Simulation summary

With LAK on r2SCAN geometries, we obtain for a Ga atom (bonded to 5 O; 3.36 Å from the defect) (the lower in coupling of 2 such) at an O vacancy holding one H (charge -1; as H on metal; the missing O was bonded to 2 In and 2 Ga; nearest metals In at 1.8 Å, Ga at 2.0 Å, In at 2.1 Å, Ga at 2.5 Å and Ga at 3.7 Å) in amorphous In-Ga-O with In:Ga = 1:2 (remark: such values missed their lab check; a learned potential made the glass; metals trap two of the electrons, and in HSE06 such forms are almost never as stable as charge +1) a ⁷¹Ga quadrupolar coupling constant C_Q of -14.6 MHz.
With r2SCAN-D4/SMD//B3LYP-D4, we obtain for the reaction of HF2⁻ with the SiGe oxide model cluster Ge(OH)3-OSiH3 in water that breaks the Ge–O bond (no further explicit waters, etchant at 1 mol/L, associative path) (remark: this method missed its lab check; with so few waters the barrier may be far off) a Gibbs energy of activation at 25 °C taken as the largest increase from the reactants or any preceding minimum of 27.5 kJ/mol and a log10 of the Eyring rate constant per bond (s⁻¹) at 25 °C and 1 M etchant of 8.0.
With HSE06 hybrid DFT, we obtain for the (Va_Zn + Va_Zn) complex in zincblende SeZn (in its lowest form at each charge) (remark: the pair may not be bound; not checked against measurements) a lowest (most negative or least positive) strain derivative of the formation energy among defect orientations, (001) biaxial tension, charge state -4, Fermi level at the valence band maximum of 43 meV/%, a largest (most positive) strain derivative of the formation energy among defect orientations, (001) biaxial tension, charge state -4, Fermi level at the valence band maximum of 57 meV/%, a rate of change of the formation energy with uniaxial-stress tensile strain along [110], q = -4, Fermi energy at the valence band edge, lowest value over orientations of 22 meV/% and a strain coefficient of the formation energy (tension positive) for uniaxial loading along [110] with free lateral relaxation, most positive over orientations, charge -4, Fermi level at EV of 33 meV/%.
Calculations on H_i defect in amorphous Sn-Zn oxide, cation ratio Sn:Zn = 2:1 (charge +1, as a hydroxyl whose O is bonded to Sn at 2.01 Å, Sn at 2.05 Å, with the next O 1.65 Å from H) with r2SCAN meta-GGA (remark: a learned potential made the glass; this method's wavenumbers just missed their lab check) yield an ω(O-H), harmonic stretch of 3080 cm⁻¹, an O-H bond length of 0.996 Å and a Bader net charge on hydrogen of 0.64 e.
Calculations on BCl3 adsorbed on GaN(0001), with three Cl for every four top Ga atoms (coverage 0.95 per nm², intact) with r2SCAN+rVV10 (remark: distant slab atoms move, so it may depend on the cell's size; the slab has an unscreened polarization field) yield a nearest nonbonded approach of adsorbate B to surface Cl of 3.27 Å and a largest B-Cl bond length change upon adsorption of 0.002 Å.
Calculations on the band of the bend of OH bonded to Hf and Si (one mode per cell) at the reacting site after the step O-HfCl3* + MeOH → O-HfCl2(OMe)* + HCl (earlier: HfCl4 binds at O-H and loses Cl as HCl) on α-cristobalite SiO2(101) with 4.9 single silanols per nm² (1.6 nm² cell) with DFT (PBEsol) (remark: not checked against measurements; the product may have lower forms) yield an absolute IR intensity A per cell (E-field perpendicular to the surface) of 370 km/mol.
With HSE06 hybrid DFT, we obtain for Sc on Al's site next to Zr on Al's site in wurtzite AlN [P63mc] (charge 0, spin 1/2, about C1 symmetry, nucleus: Al with 4 N at 1.88 to 1.89 Å, 5.31 Å from the atom with the most spin) (remark: the isotropic part lacks core polarization) a principal ²⁷Al hyperfine coupling of smallest magnitude of 14.1 MHz, an intermediate-magnitude principal value of the ²⁷Al hyperfine tensor of 14.2 MHz and an aluminum-27 A-tensor principal value with the largest magnitude of 16.3 MHz.
With r2SCAN+rVV10, we obtain for the reaction SiHCl3(g) → SiHCl2* + Cl* (dissociative adsorption) at two top atoms that face each other across a trough (bare Si and bare Si) on Si(110) surface with all other surface sites capped by H (1.25 nm² cell) a ZPE contribution to the surface reaction barrier Ea, referenced to the adsorbed reactant of -0.01 eV, a change in the transition-state energy on including ZPE, versus separated reactants of -0.01 eV, a change in zero-point energy on adsorption, before reaction of 0.00 eV and a ZPE correction to the reaction energy, separated reactants → product of 0.03 eV.
With HSE06 hybrid DFT, we obtain for Al on Ti's site in anatase TiO2 [I41/amd] (net spin 1 μB at charge 0 and 0 μB at charge -1) (remark: the same atoms are lower as another defect; such energies were too low in their lab check) an Eem for electron capture at q = 0 (vertical, if radiative) of 1.33 eV.
With r2SCAN+rVV10, we obtain for the etch step (*Ge)(*Si)(*SiF)GeF + F2(g) → (*Ge)(*Si)GeF2 + *SiF2 (F2 breaking the Ge-Si dimer bond) on Si0.5Ge0.5(100)(2×1) with two F per dimer (one on each atom) (at the Ge that starts bonded to F at 1.75, Si at 2.40, Si at 2.47 and Ge at 2.44 Å, whose 2.47 Å bond breaks, 1.22 nm² cell) (remark: its k-points omit Γ, so the gap may be too wide; one random arrangement of the alloy) a vacuum-aligned HOMO level of the starting slab of -7.05 eV, a lowest unoccupied level of the slab relative to the vacuum level before reaction of -5.64 eV, a vacuum-referenced energy of the slab's highest occupied state after reaction and desorption of any volatile product of -7.05 eV and an E_LUMO − E_vac of the slab (after the step, any gaseous product desorbed) of -5.56 eV.
With ωB97M-V/SMD//B3LYP-D4 with no outer waters, we obtain for the aqueous [Fe(C3H4N2)3(H2O)3]³⁺ ion (octahedral, sextet, ligand bound by 3 ring N, protonated at ring N ×3; ligand, in any protonation state: imidazole) a highest occupied MO energy of -9.600 eV, a LUMO energy level (E_LUMO, potentially a diffuse state) of -2.065 eV, a Gibbs energy of solvation in a continuum solvent of -1495.0 kJ/mol and a dipole moment relative to the centre of mass of 11.46 D.
With HSE06 on r2SCAN geometries, we obtain for an O atom (bonded to 1 Ga and 2 Zn; 2.95 Å from the defect) at interstitial H (charge -1; as a hydroxyl; nearest metals Zn at 2.3 Å, Zn at 2.4 Å, Zn at 2.6 Å, Ga at 2.8 Å and Ga at 3.5 Å) in amorphous 1:2:1 indium-gallium-zinc oxide (remark: such values missed their lab check; a learned potential made the glass; metals trap two of the electrons, and in HSE06 such forms are almost never as stable as charge +1; includes a lasting rearrangement of the glass; the sign means little, as η is near 1) a ¹⁷O QCC (C_Q) of 3.77 MHz.
Calculations on Si-site Nb at the Si-core 90° partial (Shockley type, basal plane) in CSi [P6_3mc] (4H polytype, Burgers vector 1/3⟨1-100⟩, line along ⟨11-20⟩, glide plane (0001), core structure: glide set, with the double-period reconstruction, one defect per 12.3 Å of line) with dielectric-dependent r2SCAN hybrid on r2SCAN geometries (remark: the same calculation in r2SCAN missed its lab check in Si) yield a dislocation binding energy of the defect with charge +1, positive if attractive of 1.05 eV.
With r2SCAN+rVV10, we obtain for the band of the rock of CH3 bonded to Al and Ru (the lower in wavenumber of 2 such; one mode per cell) at the reacting site after the step AlMe3 → AlMe2* + Me* on clean Ru(0001) (1.0 nm² cell) (remark: not checked against measurements; the product may have lower forms) an absolute IR intensity A per cell (E-field perpendicular to the surface) of 3.4 km/mol.
Calculations on an O atom (bonded to 2 Ta at 1.88 to 1.97 Å with an angle of 138°; 2.5 Å from the defect's centre; 4.1 Å into the amorphous Ta2O5 from the electrode's outer plane) at interstitial O (1.8 Å into the amorphous Ta2O5 from the electrode's outer plane) in a stack of amorphous Ta2O5 between TiN(001) electrodes with 5.2 more O per nm² with LAK ΔSCF on r2SCAN geometries (remark: atoms' shifts narrowly missed their lab check; one small model of the interface; includes a wider rearrangement of the stack; the shift's zero is unsure by a few tenths of an eV) yield an O 1s XPS peak shift toward higher binding energy relative to the mean line of defect-free a-Ta2O5 at 3–5.5 Å from the metal of -0.21 eV.
Calculations on an O vacancy with added 2 H near the interface of SiO2 on the polar faces of 4H-SiC (model 3) (0.8 Å into the amorphous SiO2 from interface 1, the Si face, (0001), of 4H-SiC against SiO2) with r2SCAN meta-GGA (remark: one site in one model; a metastable level in HSE06; the same calculation in HSE06 missed its lab check) yield a trap energy ET − EV for the +2/+1 transition, with EV of 4H-SiC of 0.93 eV.
Calculations on an O atom (bonded to 3 Ga; 3.28 Å from the defect) at interstitial H (charge -1; as H on metal; nearest metals Ga at 1.5 Å, Ga at 2.7 Å, Ga at 2.8 Å, Ga at 2.9 Å and Ga at 3.1 Å) in amorphous In-Ga oxide (In:Ga = 1:5) with LAK on r2SCAN geometries (remark: such values missed their lab check; a learned potential made the glass; usually not the lowest form at this charge; the sign means little, as η is near 1) yield a ¹⁷O QCC (C_Q) of -4.82 MHz.
Calculations on the gas-phase dissociative ionization e⁻ + BCl2(hmds) → BCl(hmds) + Cl⁺ + 2 e⁻ (hmds: bis(trimethylsilyl)amido) with PBE0-D3(BJ)//ωB97X-D3(BJ) (remark: not checked against measurements) yield a thermochemical reaction threshold ΔE(0 K) of 17.83 eV.
With BEEF-vdW on rescaled rev-vdW-DF2 geometries, we obtain for the Si-terminated (021) surface of C49-TiSi2 containing one H-on-Ti point defect at a depth of 4.2 Å (axes a < c < b, H sits at the side of the vacancy, whose formation is included) (remark: the same calculation in rev-vdW-DF2 missed its lab check on pure metals; the real surface would probably be partly covered by its own adatoms) a substitutional formation energy of H on the Ti site relative to ½ H2(g) and bulk Ti of 4.01 eV and an E_segr from a like site at 4.5 Å depth to this site (negative if exothermic) of 0.09 eV.
With r2SCAN meta-GGA, we obtain for the (Al_Zn + Sn_Zn) complex in wurtzite OZn (charge +1, Cs symmetry, local vibrational mode: the 6th highest of 7, in a phonon gap) (remark: its lab check passed, but had no case like this; the structure may be metastable in r2SCAN) a harm. freq. of 309 cm⁻¹.
With PBE0-D3(BJ)/SMD//B3LYP-D4, we obtain for the aqueous cleavage of the Ga-P bond of Ga(OH)2(H2O)-PH2 (a cluster model of GaP) by HF (no further explicit waters, etchant at 1 mol/L, a path on which the metal first binds the new group) (remark: this method missed its lab check; in ωB97M-V/SMD it lies below a neighboring minimum, so is no barrier from that side; includes the metal's uptake of water; the metal may hold too few waters) a Gibbs free energy change from the isolated reactants to transition state 3 (gallium–phosphorus bond scission) at 25 °C of -22.6 kJ/mol.
With r2SCAN ΔSCF on r2SCAN+rVV10 geometries, we obtain for a C atom (in CH3O; bonded to 3 H and O) of reacted SiMe3(OMe) (split into C3H9Si (on N) and CH3O (on Ta)) on clean cubic TaN(100) in a distorted geometry (coverage 0.65 per nm²) (remark: not checked against measurements; the thin slab distorts; the surface is metastable, as it has a lower form; the slab is probably too thin, so it may be 0.4 eV off; other products may be lower) a core-level C 1s binding-energy shift (relative to C bonded to 3 H and O in gaseous SiMe3(OMe), after adding the adsorbate-free surface's work function) of -2.07 eV, an initial-state part of the C 1s shift (relative to C bonded to 3 H and O in gaseous SiMe3(OMe), after adding the adsorbate-free surface's work function) of 0.26 eV and a final-state (screening) part of the C 1s shift (relative to C bonded to 3 H and O in gaseous SiMe3(OMe), after adding the adsorbate-free surface's work function) of -2.33 eV.
Calculations on an unsupported ultrathin film of rutile-phase SnO2 (P42/mnm) consisting of 6 cation planes parallel to (100) (2×1 cell, with 1 × (O added as a peroxide) on each face per 30 Å² cell) with r2SCAN+rVV10 (remark: not checked against measurements) yield a surface energy per unit area (mean of both faces, relative to the crystal and free O2 at 0 K) of 2.3 J/m², a relative energy (bulk P42/mnm rutile plus free O2 at 0 K taken as zero) of 719.2 meV per cation, an energy change on O2 uptake by the bare film to form peroxide, per oxygen atom added (negative if favored) of 1.125 eV, an unsigned vacuum potential jump ΔV_vac between opposite faces of 0.02 eV and a change in ionization potential relative to the bare film (from the bulk VBM, averaged over both surfaces) of 0.78 eV.
With PBEsol on r2SCAN geometries, we obtain for an extra W atom in hydrogenated amorphous silicon carbonitride (SiCN:H) with 39% H (mean over cells' lowest sites) (remark: not checked against measurements; the glass is a bond-switching model; this method may prefer other sites) a transition level ε(2+/+) measured from the VBM of 0.52 eV.
With PBEsol (partly with r2SCAN force constants) + T-matrix and Boltzmann transport, we obtain for the point defect Ru_Ga in zincblende GaP [F-43m] (charge +1, no free-carrier scattering, 1e20 defects/cm³) (remark: the same calculation in r2SCAN missed its lab check on dopants that give free carriers; from a small supercell, whose images affect the defect strongly) a lattice thermal conductivity at 300 K with defect scattering from the mass difference only of 69.9 W/m·K.
With harmonic transition-state theory on optB88-vdW//rev-vdW-DF2, we obtain for CH2CH* dissociation into CH2* and CH* on the Al/Ru-terminated RuAl(110) surface (remark: the same calculation in rev-vdW-DF2 missed its lab check on barriers) a log10 of the forward rate coefficient in s⁻¹ at 200 °C of 2.9, a log10 of the forward rate coefficient in s⁻¹ at 300 °C of 4.8, a log10 of the forward rate coefficient in s⁻¹ at 400 °C of 6.1 and a log10 of the reverse rate constant in s⁻¹ at 300 °C, per site at unit coverages of 2.2.
With r2SCAN+rVV10, we obtain for a neutral Sb atom on As's site in bare (110) face of GaAs with −3.0% strain parallel to the surface (1.27 nm² cell) a Bader charge of Sb in the top atomic layer of -0.27 e, a Bader charge of Sb in the second atomic layer of -0.40 e, a Bader partial charge on antimony in the 3rd atomic layer of -0.43 e, an atoms-in-molecules charge of Sb, fourth atomic layer of -0.41 e and a Bader atomic charge of Sb in layer 6 of -0.42 e.
With RPBE on r2SCAN geometries, we obtain for the point defect Na_i in NNb [P-6m2] (remark: not checked against measurements; a structure wasn't relaxed in its final electronic state) an E_sol(Na) vs. bulk Na of 10.02 eV.
With r2SCAN meta-GGA, we obtain for a Zn atom (bonded to 4 O; 3.19 Å from the defect) at an O vacancy with one H 2.5 Å away (charge -1; as H on metal; the missing O was bonded to 1 In and 3 Zn; the metals nearest to the vacant site are In at 1.6 Å, Zn at 1.8 Å, Zn at 1.8 Å, Zn at 2.1 Å and In at 3.4 Å) in amorphous In-Zn oxide (In:Zn = 1:2) (remark: not checked against measurements; a learned potential made the glass; it may ionize in a larger cell; metals trap two of the electrons, and in HSE06 such forms are almost never as stable as charge +1; without the cell's charged background, about 0.2 eV higher per unit of positive charge; with the core hole its sign may differ) an initial-state Zn 1s binding energy relative to the average for zinc in the defect-free film of 0.08 eV and an initial-state chemical shift of the Zn 1s XPS binding energy from the same atom's defect-free value of -0.14 eV.
Calculations on HF* → F* + H* bond scission on Al-terminated Al3Ta (110) pre-covered with 17.2 F nm⁻² (1.4 nm² cell) with optB88-vdW//rev-vdW-DF2 (remark: the same calculation in rev-vdW-DF2 missed its lab check on clean surfaces' barriers; the layer has a lower arrangement that the search missed; the surface itself rearranges; counts from the reactant's rearranged layer; the top may be too high, as its layer is in a higher form than the reactant's; may include a further rebuilding of the surface; the layer is metastable) yield an ETS − E(gas-phase reactant) of 0.57 eV.
Calculations on a surface Ti atom (bonded to 5 N and H, and to B of the adsorbate; 0.1 Å below the adsorbate-free surface's top heavy atom) beside the adsorbed product of the step BH3 → BH2* + H* on TiN(100) (clean surface) (coverage 0.86 per nm²) with r2SCAN+rVV10 (remark: the product may have lower forms) yield a distance from Ti to its nearest bonded N neighbour of 2.03 Å, a maximum Ti–N bond length of 2.21 Å, a Ti–H bond length of 2.12 Å and a Ti–B bond length to the adsorbate of 2.50 Å.
With HSE06 on r2SCAN geometries, we obtain for the 90 O atoms in amorphous 2:1:3 indium-gallium-zinc oxide (defect-free, quenched sample 3) (remark: such values missed their lab check; a learned potential made the glass) a mean absolute ¹⁷O quadrupolar coupling constant C_Q over all sites of 3.27 MHz, a magnitude of the ¹⁷O quadrupole coupling constant C_Q averaged over the 32 atoms with 3 metal nearest neighbors of 4.64 MHz and a magnitude of the ¹⁷O quadrupole coupling constant C_Q averaged over the 57 atoms with 4 metal nearest neighbors of 2.53 MHz.